Calculated properties

Task: estimate the r²SCAN result for TiMn2Rh3 (Cmmm).
Answer: magnetization 1.26 T and spin polarisation at the Fermi level 41 %

Task: estimate the r2SCAN+U result for CaYTi<sub>2</sub>O<sub>6</sub> (Pc, #7).
Answer: magnetization 0.10 T

Task: estimate the r²SCAN result for Mn<sub>3</sub>Pt (P6<sub>3</sub>/mmc, #194).
Answer: magnetization 0.73 T and spin polarisation at the Fermi level -22 %

Q: What does r²SCAN give for EuTa6O16 (Amm2)?
A: The magnetization is 0.27 T and the spin polarisation at the Fermi level is 67 %.